Calculated properties

[scalar-relativistic ωB97M-V] free pair of neutral oxygen and sulfur atoms, lowest electronic state found, relative to the separate atoms (remark: not checked against measurements): potential energy of interaction with the atoms 0.1 Å apart = 9596.5 eV, potential energy of interaction with the atoms 0.125 Å apart = 6742.7 eV, potential energy of interaction with the atoms 0.15 Å apart = 4988.5 eV, potential energy of interaction with the atoms 0.2 Å apart = 2990.4 eV, potential energy of interaction with the atoms 0.25 Å apart = 1903.8 eV, potential energy of interaction with the atoms 0.3 Å apart = 1259.8 eV
[scalar-relativistic LDA] free pair of neutral phosphorus and lanthanum atoms, lowest electronic state found, relative to the separate atoms (remark: not checked against measurements): potential energy of interaction with the atoms 0.6 Å apart = 855.7 eV, potential energy of interaction with the atoms 0.7 Å apart = 511.1 eV, potential energy of interaction with the atoms 0.8 Å apart = 324.4 eV, potential energy of interaction with the atoms 0.9 Å apart = 219.4 eV, potential energy of interaction with the atoms 1 Å apart = 150.3 eV, potential energy of interaction with the atoms 1.1 Å apart = 101.6 eV
[scalar-relativistic MP2] neutral Be atom interacting with a second neutral Be atom in vacuum, lowest electronic state found, relative to the separate atoms (remark: not checked against measurements): potential energy of interaction with the atoms 1.2 Å apart = 6.584 eV, potential energy of interaction with the atoms 1.3 Å apart = 4.798 eV, potential energy of interaction with the atoms 1.4 Å apart = 3.565 eV, potential energy of interaction with the atoms 1.5 Å apart = 2.673 eV, potential energy of interaction with the atoms 1.6 Å apart = 1.868 eV, potential energy of interaction with the atoms 1.8 Å apart = 0.721 eV
[scalar-relativistic CCSD(T)] free pair of neutral vanadium and copper atoms, lowest electronic state found, relative to the separate atoms (remark: not checked against measurements; less sure, as one determinant describes the pair poorly): potential energy of interaction with the atoms 1.1 Å apart = 45.00 eV, potential energy of interaction with the atoms 1.2 Å apart = 27.71 eV, potential energy of interaction with the atoms 1.3 Å apart = 17.07 eV
[scalar-relativistic CCSD(T)] free pair of neutral bromine and niobium atoms, lowest electronic state found, relative to the separate atoms (remark: not checked against measurements): potential energy of interaction with the atoms 1.5 Å apart = 20.15 eV, potential energy of interaction with the atoms 1.6 Å apart = 11.76 eV, potential energy of interaction with the atoms 2 Å apart = -1.744 eV, potential energy of interaction with the atoms 2.2 Å apart = -3.513 eV
[scalar-relativistic r²SCAN] free pair of neutral neon and antimony atoms, lowest electronic state found, relative to the separate atoms (remark: not checked against measurements): potential energy of interaction with the atoms 3 Å apart = 0.103 eV, potential energy of interaction with the atoms 3.25 Å apart = 0.039 eV
[scalar-relativistic r²SCAN] free pair of neutral chromium and arsenic atoms, lowest electronic state found, relative to the separate atoms (remark: not checked against measurements): potential energy of interaction with the atoms 1.2 Å apart = 42.02 eV, potential energy of interaction with the atoms 1.3 Å apart = 26.56 eV, potential energy of interaction with the atoms 1.4 Å apart = 16.50 eV, potential energy of interaction with the atoms 1.5 Å apart = 9.647 eV, potential energy of interaction with the atoms 1.6 Å apart = 5.166 eV, potential energy of interaction with the atoms 1.8 Å apart = 0.413 eV
[scalar-relativistic PBE0] free pair of neutral silver and cadmium atoms, lowest electronic state found, relative to the separate atoms (remark: not checked against measurements): potential energy of interaction with the atoms 0.35 Å apart = 8721.8 eV, potential energy of interaction with the atoms 0.4 Å apart = 6004.4 eV, potential energy of interaction with the atoms 0.45 Å apart = 4328.8 eV, potential energy of interaction with the atoms 0.5 Å apart = 3218.2 eV, potential energy of interaction with the atoms 0.6 Å apart = 1836.8 eV, potential energy of interaction with the atoms 0.7 Å apart = 1049.0 eV
[scalar-relativistic LDA] free pair of neutral calcium and titanium atoms, lowest electronic state found, relative to the separate atoms (remark: not checked against measurements): potential energy of interaction with the atoms 1.1 Å apart = 49.03 eV, potential energy of interaction with the atoms 1.2 Å apart = 31.86 eV, potential energy of interaction with the atoms 1.3 Å apart = 20.39 eV, potential energy of interaction with the atoms 1.4 Å apart = 12.70 eV, potential energy of interaction with the atoms 1.5 Å apart = 7.640 eV, potential energy of interaction with the atoms 1.6 Å apart = 4.409 eV
[scalar-relativistic r²SCAN] free pair of neutral sodium and rhodium atoms, lowest electronic state found, relative to the separate atoms (remark: not checked against measurements): potential energy of interaction with the atoms 1.8 Å apart = 1.856 eV, potential energy of interaction with the atoms 2 Å apart = 0.273 eV, potential energy of interaction with the atoms 2.2 Å apart = -0.697 eV, potential energy of interaction with the atoms 2.4 Å apart = -1.176 eV
[scalar-relativistic Hartree-Fock] free pair of neutral cesium and bismuth atoms, lowest electronic state found, relative to the separate atoms (remark: not checked against measurements; lacks spin-orbit coupling, which matters here): potential energy of interaction with the atoms 1.2 Å apart = 185.9 eV, potential energy of interaction with the atoms 1.3 Å apart = 129.0 eV, potential energy of interaction with the atoms 1.4 Å apart = 91.07 eV, potential energy of interaction with the atoms 1.5 Å apart = 65.09 eV, potential energy of interaction with the atoms 1.6 Å apart = 46.86 eV, potential energy of interaction with the atoms 1.8 Å apart = 24.63 eV
[scalar-relativistic LDA] free pair of neutral krypton and niobium atoms, lowest electronic state found, relative to the separate atoms (remark: not checked against measurements): potential energy of interaction with the atoms 0.3 Å apart = 9243.0 eV, potential energy of interaction with the atoms 0.35 Å apart = 6159.6 eV, potential energy of interaction with the atoms 0.4 Å apart = 4303.1 eV, potential energy of interaction with the atoms 0.45 Å apart = 3139.8 eV, potential energy of interaction with the atoms 0.5 Å apart = 2260.2 eV, potential energy of interaction with the atoms 0.6 Å apart = 1215.6 eV